Simulation summary

When Pb₆GeSn₅ (No. 156) is calculated with PET-MAD-S 1.6 (machine-learned potential), the volume per atom is 37.4 Å³/atom.
We ran HSE on Zr2AgZn (P4/mmm) and found that its electronic density of states near the Fermi level (within about 0.2 eV) is 0.687 states/eV per atom and its average vF is 4.130 10⁵ m/s.
When LaCu₂Ga₃ intermetallic (No. 191) is calculated with AM05, the volume per atom is 16.8 Å³/atom.
We ran HSE on cesium thallium fluoride (Cs₃TlF₄) (No. 160) (ε_biax = -1% in the (0001) plane) and found that its lowest zone-center optical phonon frequency (negative if imaginary) is 37.16 cm-1.
We ran r²SCAN on PtPd2Li (P4/mmm) and found that its E_f is -0.33 eV atom⁻¹.
When ScAgO (P4/nmm) is calculated with r²SCAN, the compression modulus is 85 GPa.
When L21 TiRh₂Mn is calculated with SevenNet-0 (machine-learned potential), the lowest zone-center optical phonon frequency (negative if imaginary) is 74.48 cm-1.
When HfBaAs₂O₈ (No. 12) is calculated with HSE06+BSE, the lowest direct exciton binding energy is 1.203 eV, the lowest dipole-allowed exciton energy is 4.958 eV and the real part of the complex refractive index at 589 nm with excitonic effects is 1.850.
When Hg₃STe₂ (No. 44) is calculated with GGA-PBEsol, the volume per atom is 31.2 Å³/atom.
We ran DD-PBE0 on GaN (gallium nitride) (No. 160) and found that its calculated Eg is 3.23 eV. When GaN (P63mc) is measured, the band gap is 3.39 eV (300 K).
We ran GGA-PBEsol on Cd2HgZnS3Se (Pm) and found that its vL (polycrystal) is 3.885 km s⁻¹, its polycrystalline shear wave velocity is 1.816 km s⁻¹ and its Debye temperature from elastic constants is 210.6 K.
We ran HSE on chalcopyrite AgAlS2 (I-42d) and found that its E_f is -0.89 eV atom⁻¹.